Compound & Space group & System & Theory & Remark & Result \\
\hline
trigonal SbB2N3 & P3m1, No. 156 & - & rSCAN & - & density of states within about 0.4 eV of the Fermi level 0.089 states/eV per atom \\
tetragonal SrSbNO2 & I4/mcm, No. 140 & - & PW91 & doubtful & density of states within about 0.4 eV of the Fermi level 0.115 states/eV per atom \\
orthorhombic Al2CuRu & Amm2, No. 38 & (001) plane strained biaxially by -2% & DFT-PBE & - & density of states within about 0.4 eV of the Fermi level 0.334 states/eV per atom \\
orthorhombic Co2Si & Pnma, No. 62 & - & DFT-PBEsol & - & density of states within about 0.4 eV of the Fermi level 0.966 states/eV per atom; spin polarisation near the Fermi level -5.13 %; largest spin moment on one atom 0.297 μB \\
monoclinic Zr2HfN3 & C2/m, No. 12 & shear strain of +6.75% between the [100] and [010] directions & optB88-vdW & - & density of states within about 0.4 eV of the Fermi level 0.306 states/eV per atom \\
trigonal WSiC2 & P3m1, No. 156 & P3m1 chemical order, 25% hetero-pairs & DFT-PBEsol & - & density of states within about 0.4 eV of the Fermi level 0.336 states/eV per atom; energy relative to the P63mc order -92.23 meV/atom \\
tetragonal Te2MoO9 & P4/mmm, No. 123 & - & RPBE & - & density of states within about 0.4 eV of the Fermi level 0.168 states/eV per atom \\
Zr2Al3C4 & P63/mmc & +2% uniaxial strain along [11-20] & DFT-PBE & - & density of states within about 0.4 eV of the Fermi level 0.116 states/eV per atom; energy relative to the unstrained cell 5.006 meV/atom; uniaxial stress, positive in tension 6.727 GPa \\
tetragonal NiRu4Si10 & I4/m, No. 87 & using the Co4NiSi10 cell parameters & DFT-PBEsol & - & density of states within about 0.4 eV of the Fermi level 0.200 states/eV per atom \\
hexagonal Nb5TaC6 & P-6, No. 174 & using the TaNb5N6 cell parameters & SCAN & - & density of states within about 0.4 eV of the Fermi level 0.537 states/eV per atom \\
MoSnS2Se2 & P3m1 & on the lattice of ZrSnS2Se2 & DFT (LDA) & - & density of states within about 0.4 eV of the Fermi level 0.682 states/eV per atom; largest spin moment on one atom 0.001 μB \\
monoclinic VWO4 & P21/c, No. 14 & opposite spins on successive (001) layers & vdW-DF-cx & - & density of states within about 0.4 eV of the Fermi level 0.544 states/eV per atom; largest spin moment on one atom 0.765 μB; energy relative to the ferromagnetic start 10.42 meV per V atom \\